## InFeGaF6 (C2), spins up-up-down-down
DFT (r2SCAN) results
magnetic moment: 0.00 Bohr magnetons per atom

## Al$_2$Co$_5$Zr (R$\bar{3}$m), on the lattice of VCo5Al2
DFT (r2SCAN) results
remark: doubtful
magnetic moment: 0.77 Bohr magnetons per atom

## Zn$_2$CdCuO$_4$ (P3m1)
DFT-PBEsol results
magnetic moment: 0.03 Bohr magnetons per atom

## WMnSr$_2$O$_6$ (P2$_1$/c), +1.6% biaxial strain in the (100) plane
hybrid DFT (HSE06) results
remark: not the ground state
magnetic moment: 0.50 Bohr magnetons per atom

## LaRuSbO6 (P312)
DFT-PBEsol results
magnetic moment: 0.22 Bohr magnetons per atom

## ZnMn2TiO6 (R3), +1.5% biaxial strain in the (0001) plane
r²SCAN+rVV10 results
magnetic moment: 0.20 Bohr magnetons per atom

## NpCuPO (P4/nmm)
DFT (LDA) results
magnetic moment: 0.76 Bohr magnetons per atom

## Co (Fm-3m), -2% uniaxial strain along [001]
MGGAC results
magnetic moment: 1.81 Bohr magnetons per atom
observed: unstrained Co (fcc, Fm-3m): saturation moment per atom = 1.7 μB (approximate value)

## HgEu$_3$STe$_3$ (R3m), +3% biaxial strain in the (11-20) plane
DFT-PBEsol results
magnetic moment: 2.61 Bohr magnetons per atom

## CrAu3 (Pm-3m), -1% biaxial strain in the (001) plane
DFT-PBEsol results
magnetic moment: 1.12 Bohr magnetons per atom

## Ni$_7$Si (Fm$\bar{3}$m), -2.4% uniaxial strain along [111]
SOGGA results
magnetic moment: 0.29 Bohr magnetons per atom

## MnO4 (P2/m), spins ferromagnetic
DFT (LDA) results
magnetic moment: 0.19 Bohr magnetons per atom